Simulation summary

formula & symmetry & functional & calculated excess of the least direct gap over the band gap, by the optimally tuned hybrid [eV] \\
\hline
elpasolite BiCs$_2$F$_6$Na & Fm$\bar{3}$m & an optimally tuned hybrid (PBE-based, with a spin-orbit correction) & 0.39 \\
LiCuO2 & P21/c & an optimally tuned hybrid (PBE-based, with a spin-orbit correction) & 0.05 \\
CdSe$_2$Zn & R3m & an optimally tuned hybrid (PBE-based, with a spin-orbit correction) & 0.00 \\
F$_4$O$_4$Sr$_3$W & P$\bar{4}$3m & an optimally tuned hybrid (PBE-based, with a spin-orbit correction) & 0.00 \\
B$_2$O$_6$PbPo & R$\bar{3}$ & an optimally tuned hybrid (PBE-based, with a spin-orbit correction) & 0.08 \\
AgLuS2 & R-3m & an optimally tuned hybrid (PBE-based, with a spin-orbit correction) & 0.40 \\
rubidium germanium bromide & Pna2$_1$ & an optimally tuned hybrid (PBE-based, with a spin-orbit correction) & 0.00 \\
Br$_3$Cl$_9$Cs$_4$ & Pm & an optimally tuned hybrid (PBE-based, with a spin-orbit correction) & 0.04 \\
Cl$_4$CsInZn & Pnma & an optimally tuned hybrid (PBE-based, with a spin-orbit correction) & 0.01 \\
La$_4$O$_4$Se$_3$ & Amm2 & an optimally tuned hybrid (PBE-based, with a spin-orbit correction) & 0.01 \\
BiF$_6$Kr$_2$Sc & Fm$\bar{3}$m & an optimally tuned hybrid (PBE-based, with a spin-orbit correction) & 0.00 \\
Ba$_3$Br$_2$O$_4$Te & Amm2 & an optimally tuned hybrid (PBE-based, with a spin-orbit correction) & 0.33 \\